Simulation summary

crystal; system; method; remark; result
amorphous In-Ga-Zn oxide (In:Ga:Zn = 2:3:1); O atom (of those within 4 Å) whose 1s level changes most at an O vacancy (charge 0); LAK with a full core hole on r2SCAN geometries; "such values missed their lab check; a learned potential made the glass; some sites may ionize in a larger cell; some sites include a lasting rearrangement of the glass"; "O K-edge XAS centroid shift std. dev. (1σ, 32 sites) 0.28 eV; change in centroid energy of an atom's O K-edge absorption on introducing the defect, averaged over the 6 sites with a first coordination shell of 2 In and 1 Ga -0.01 eV; O K-edge NEXAFS centroid shift from the defect-free reference at the same atom, averaged over 3 sites with 2 In, 1 Ga and 1 Zn nearest neighbors 0.07 eV; change in centroid energy of an atom's O K-edge absorption on introducing the defect, averaged over the 3 sites with a first coordination shell of 3 In and 1 Zn -0.04 eV; change in centroid energy of an atom's O K-edge absorption on introducing the defect, averaged over the 5 sites with a first coordination shell of 1 In and 2 Ga -0.05 eV; O K-edge NEXAFS centroid shift from the defect-free reference at the same atom, averaged over 4 sites with 1 In, 1 Ga and 1 Zn nearest neighbors -0.09 eV"
amorphous In-Ga-Zn oxide (In:Ga:Zn = 4:2:3); O atom (of those within 4 Å) whose 1s level changes most at an O vacancy (charge +2); r2SCAN with half a core hole; "such values missed their lab check; a learned potential made the glass; some sites aren't minima in HSE06; some sites include a lasting rearrangement of the glass"; "O K-edge XAS centroid shift std. dev. (1σ, 24 sites) 0.23 eV; O K-edge NEXAFS centroid shift from the defect-free reference at the same atom, averaged over 5 sites with 2 In, 1 Ga and 1 Zn nearest neighbors 0.02 eV; mean O K-edge center-of-mass shift with respect to the defect-free structure at the same site, 3 sites bonded to 3 In -0.09 eV; change in centroid energy of an atom's O K-edge absorption on introducing the defect, averaged over the 3 sites with a first coordination shell of 3 In and 1 Zn -0.18 eV"
amorphous In-Ga oxide (In:Ga = 2:1); O atom (of those within 4 Å) whose 1s level changes most at an O vacancy (charge 0); r2SCAN with half a core hole; "such values missed their lab check; a learned potential made the glass; some sites may ionize in a larger cell; some sites aren't minima in HSE06; some sites include a lasting rearrangement of the glass"; "O K-edge XAS centroid shift std. dev. (1σ, 29 sites) 0.19 eV; change in centroid energy of an atom's O K-edge absorption on introducing the defect, averaged over the 4 sites with a first coordination shell of 2 In and 1 Ga -0.16 eV; change in centroid energy of an atom's O K-edge absorption on introducing the defect, averaged over the 6 sites with a first coordination shell of 2 In and 2 Ga -0.16 eV; change in centroid energy of an atom's O K-edge absorption on introducing the defect, averaged over the 8 sites with a first coordination shell of 3 In and 1 Ga -0.19 eV; mean O K-edge center-of-mass shift with respect to the defect-free structure at the same site, 3 sites bonded to 4 In -0.25 eV; change in centroid energy of an atom's O K-edge absorption on introducing the defect, averaged over the 5 sites with a first coordination shell of 1 In and 2 Ga -0.20 eV"
amorphous multicomponent oxide with In, Ga and Zn cations in a mole ratio of 1:3:2; O atom (of those within 4 Å) whose 1s level changes most at an O vacancy (charge 0); r2SCAN with half a core hole; "such values missed their lab check; a learned potential made the glass; some sites include a lasting rearrangement of the glass"; "O K-edge XAS centroid shift std. dev. (1σ, 32 sites) 0.25 eV; change in centroid energy of an atom's O K-edge absorption on introducing the defect, averaged over the 10 sites with a first coordination shell of 2 Ga and 1 Zn 0.10 eV; change in centroid energy of an atom's O K-edge absorption on introducing the defect, averaged over the 5 sites with a first coordination shell of 1 Ga and 3 Zn -0.01 eV; O K-edge NEXAFS centroid shift from the defect-free reference at the same atom, averaged over 4 sites with 1 In, 2 Ga and 1 Zn nearest neighbors -0.14 eV; O K-edge NEXAFS centroid shift from the defect-free reference at the same atom, averaged over 3 sites with 1 In, 1 Ga and 1 Zn nearest neighbors 0.07 eV"
amorphous GaZnO_x (Ga/Zn = 1/1); O atom (of those within 4 Å) whose 1s level changes most at an O vacancy (charge 0); LAK with a full core hole on r2SCAN geometries; "such values missed their lab check; a learned potential made the glass; some sites include a lasting rearrangement of the glass"; "O K-edge XAS centroid shift std. dev. (1σ, 32 sites) 0.20 eV; change in centroid energy of an atom's O K-edge absorption on introducing the defect, averaged over the 10 sites with a first coordination shell of 2 Ga and 1 Zn 0.03 eV; change in centroid energy of an atom's O K-edge absorption on introducing the defect, averaged over the 6 sites with a first coordination shell of 2 Ga and 2 Zn 0.08 eV; mean O K-edge center-of-mass shift with respect to the defect-free structure at the same site, 4 sites bonded to 3 Ga 0.00 eV; change in centroid energy of an atom's O K-edge absorption on introducing the defect, averaged over the 6 sites with a first coordination shell of 1 Ga and 2 Zn 0.10 eV; change in centroid energy of an atom's O K-edge absorption on introducing the defect, averaged over the 5 sites with a first coordination shell of 1 Ga and 3 Zn -0.05 eV"